Within hybrid DFT (HSE06), wurtzite-structure GaN containing 8.33 at.% magnesium and 8.33 at.% silicon relative to total cations (stress-free, one quasi-random Ga40Mg4Si4N48 cell) (remark: not checked against measurements) is found to have a basal-plane static dielectric constant at fixed strain of 9.34 and an ε$_{∥}$(0) for E ∥ c at fixed strain of 10.39.

Within DFT (r2SCAN), ZnO (wurtzite), Mg content 8.33% of cation sites (stress-free, one quasi-random Zn44Mg4O48 cell) (remark: not checked against measurements) is found to have a basal-plane static dielectric constant at fixed strain of 8.38 and an ε$_{∥}$(0) for E ∥ c at fixed strain of 9.27.